Simulation summary

Within GFN1-xTB (tight binding), fluorite-type nickel disilicide (+0.75% equibiaxial strain in (001)) is found to have a minimum optical phonon frequency ω<sub>min</sub> at the Γ point (imaginary modes negative) of 171.6 cm-1.

tetragonal TiIr<sub>2</sub>Ni (I-4m2) was studied in GGA-PBEsol, where its minimum optical phonon frequency ω<sub>min</sub> at the Γ point (imaginary modes negative) equals 88.10 cm-1.